First-principles data

r²SCAN predicts that Fe3Ni6Ge [P21/m, monoclinic] has a Ge-site Vzz of 5.38 ×10²¹ V/m², an electric field gradient asymmetry η at the germanium nucleus of 0.47, a magnitude of e²qQ/h at the Ge site of 25.5 MHz and a Ge NQR frequency ν_NQR (highest line) of 4.17 MHz.
r²SCAN gives YCoGe [P4/nmm, tetragonal] a Ge-site Vzz of 1.28 ×10²¹ V/m², an electric field gradient asymmetry η at the germanium nucleus of 0.74, a magnitude of e²qQ/h at the Ge site of 6.05 MHz and a Ge NQR frequency ν_NQR (highest line) of 0.962 MHz.
r2SCAN+rVV10 gives TlGdTe2 [R-3m, rhombohedral] a Te-site Vzz of 3.63 ×10²¹ V/m² and an electric field gradient asymmetry η at the tellurium nucleus of 0.00.
r²SCAN predicts that YRu2Si2 [I4/mmm, tetragonal] has a Si-site Vzz of 2.32 ×10²¹ V/m² and an electric field gradient asymmetry η at the silicon nucleus of 0.00.